DFT results

Q: What does r2SCAN meta-GGA give for NaMgH$_{3}$ (No. 62)?
A: The D$_{calc}$ is 1.52 g/cm3, the signed distance to the hull of all other phases (positive above) is -16 meV per atom and the cohesive energy per atom is 2.26 eV per atom.

Q: What does GGA-PBE give for LaFeGe$_{3}$ (No. 107)?
A: The D$_{calc}$ is 7.18 g/cm3, the signed distance to the hull of all other phases (positive above) is -59 meV per atom, the cohesive energy per atom is 4.60 eV per atom and the N(E$_{F}$) is 0.52 per eV per atom.

Q: What does GGA-PBE give for LaF$_{2}$ (No. 225)?
A: The D$_{calc}$ is 5.68 g/cm3, the signed distance to the hull of all other phases (positive above) is 224 meV per atom, the cohesive energy per atom is 5.64 eV per atom and the N(E$_{F}$) is 0.72 per eV per atom.

Q: What does r²SCAN+U+rVV10 give for MnPoBr6 (Fdd2)?
A: The D$_{calc}$ is 4.83 g/cm3 and the signed distance to the hull of all other phases (positive above) is -10 meV per atom.

Task: estimate the r²SCAN+rVV10 result for CuHgI$_{3}$ (No. 20).
Answer: D$_{calc}$ 6.23 g/cm3 and cohesive energy per atom 2.12 eV per atom

Q: What does r²SCAN+rVV10 give for MoSi$_{3}$N$_{4}$F$_{4}$ (No. 160)?
A: The D$_{calc}$ is 3.41 g/cm3, the signed distance to the hull of all other phases (positive above) is 20 meV per atom and the cohesive energy per atom is 5.67 eV per atom.

Q: What does r2SCAN meta-GGA give for CsMn$_{2}$AsS (No. 107)?
A: The D$_{calc}$ is 4.54 g/cm3, the signed distance to the hull of all other phases (positive above) is -32 meV per atom and the cohesive energy per atom is 3.56 eV per atom.

Q: What does r2SCAN meta-GGA give for Au$_{2}$In$_{3}$Sb (No. 122)?
A: The D$_{calc}$ is 9.77 g/cm3, the cohesive energy per atom is 2.97 eV per atom and the N(E$_{F}$) is 0.319 per eV per atom.

Q: What does r2SCAN meta-GGA give for Gd2MgSi2 (P4/mbm)?
A: The D$_{calc}$ is 5.88 g/cm3, the signed distance to the hull of all other phases (positive above) is -56 meV per atom, the cohesive energy per atom is 4.55 eV per atom and the N(E$_{F}$) is 0.29 per eV per atom.

Q: What does GGA-PBEsol give for RbMn$_{2}$PTe (No. 107)?
A: The D$_{calc}$ is 4.95 g/cm3.

Q: What does r2SCAN meta-GGA give for NaZnN (P213)?
A: The D$_{calc}$ is 4.32 g/cm3 and the cohesive energy per atom is 2.56 eV per atom.

Task: estimate the r2SCAN meta-GGA result for SiNH (No. 29).
Answer: D$_{calc}$ 2.02 g/cm3 and cohesive energy per atom 4.67 eV per atom

Q: What does GGA-PBE give for Na3MnCrS5 (C2/m)?
A: The D$_{calc}$ is 3.00 g/cm3, the signed distance to the hull of all other phases (positive above) is 8 meV per atom and the cohesive energy per atom is 3.54 eV per atom.

Task: estimate the r²SCAN+D4 result for C2NS2Br3 (P21/m).
Answer: D$_{calc}$ 2.69 g/cm3 and signed distance to the hull of all other phases (positive above) 293 meV per atom

Q: What does r2SCAN meta-GGA give for Sr$_{2}$CmTaO$_{6}$ (No. 1)?
A: The D$_{calc}$ is 7.93 g/cm3, the signed distance to the hull of all other phases (positive above) is 25 meV per atom and the cohesive energy per atom is 6.56 eV per atom.

Task: estimate the r²SCAN+U+rVV10 result for Ga$_{2}$GeO$_{5}$ (No. 9).
Answer: D$_{calc}$ 6.26 g/cm3
Measurements on Ga2GeO5 (Pnnm) find a density of 4.98 g/cm³.

Task: estimate the r²SCAN+rVV10 result for CuNbS$_{3}$ (No. 11).
Answer: D$_{calc}$ 4.32 g/cm3, signed distance to the hull of all other phases (positive above) 53 meV per atom and cohesive energy per atom 4.87 eV per atom

Task: estimate the r2SCAN meta-GGA result for NaV$_{2}$O$_{4}$ (No. 141).
Answer: D$_{calc}$ 4.06 g/cm3, signed distance to the hull of all other phases (positive above) 95 meV per atom, cohesive energy per atom 5.58 eV per atom and N(E$_{F}$) 0.25 per eV per atom

Task: estimate the r2SCAN meta-GGA result for NaCdSb (No. 129).
Answer: D$_{calc}$ 5.16 g/cm3, signed distance to the hull of all other phases (positive above) 21 meV per atom and cohesive energy per atom 2.00 eV per atom

Q: What does r2SCAN meta-GGA give for CrB2 (P63/mmc) (no spin)?
A: The D$_{calc}$ is 5.07 g/cm3, the cohesive energy per atom is 5.47 eV per atom and the N(E$_{F}$) is 0.16 per eV per atom.
In the lab, CrB2 (P6/mmm) shows a density of 5.22 g/cm³ (pycnometry).

Q: What does r²SCAN+rVV10 give for Li7N2Br (R3m)?
A: The D$_{calc}$ is 2.19 g/cm3 and the cohesive energy per atom is 2.91 eV per atom.

Q: What does r2SCAN meta-GGA give for LuVB4 (P6/mmm)?
A: The D$_{calc}$ is 8.04 g/cm3, the signed distance to the hull of all other phases (positive above) is 33 meV per atom, the cohesive energy per atom is 6.40 eV per atom and the N(E$_{F}$) is 0.17 per eV per atom.

Task: estimate the r²SCAN+U+rVV10 result for Na$_{3}$GdMn$_{2}$O$_{6}$ (No. 2).
Answer: D$_{calc}$ 5.02 g/cm3 and signed distance to the hull of all other phases (positive above) 56 meV per atom

Q: What does r²SCAN+rVV10 give for double perovskite Cs$_{2}$NaSmCl$_{6}$?
A: The D$_{calc}$ is 3.50 g/cm3 and the signed distance to the hull of all other phases (positive above) is -22 meV per atom.

Task: estimate the r2SCAN meta-GGA result for KNaO (No. 70).
Answer: D$_{calc}$ 2.43 g/cm3, signed distance to the hull of all other phases (positive above) 55 meV per atom and cohesive energy per atom 2.80 eV per atom

Q: What does r²SCAN+U give for monoclinic DyNiO$_{3}$?
A: The D$_{calc}$ is 8.47 g/cm3 and the signed distance to the hull of all other phases (positive above) is -25 meV per atom.

Task: estimate the r2SCAN meta-GGA result for MgSn2F6 (P21/c).
Answer: D$_{calc}$ 4.25 g/cm3 and cohesive energy per atom 4.35 eV per atom

Task: estimate the r²SCAN+rVV10 result for ordered PbTe$_{0.5}$Se$_{0.5}$ (No. 6).
Answer: D$_{calc}$ 8.02 g/cm3, signed distance to the hull of all other phases (positive above) 33 meV per atom and cohesive energy per atom 3.40 eV per atom

Task: estimate the r2SCAN meta-GGA result for UCuPO (No. 129).
Answer: D$_{calc}$ 9.76 g/cm3, cohesive energy per atom 5.76 eV per atom and N(E$_{F}$) 0.103 per eV per atom

Task: estimate the r²SCAN+rVV10 result for TaO$_{2}$F (No. 62).
Answer: D$_{calc}$ 7.72 g/cm3, signed distance to the hull of all other phases (positive above) 61 meV per atom and cohesive energy per atom 6.95 eV per atom

Task: estimate the r²SCAN+rVV10 result for RbTiCl$_{3}$ (No. 194).
Answer: D$_{calc}$ 3.13 g/cm3, signed distance to the hull of all other phases (positive above) -36 meV per atom and cohesive energy per atom 4.03 eV per atom

Q: What does GGA-PBE give for KSb(BF$_{4}$)F$_{3}$ (No. 143)?
A: The D$_{calc}$ is 2.44 g/cm3, the signed distance to the hull of all other phases (positive above) is 34 meV per atom and the cohesive energy per atom is 4.50 eV per atom.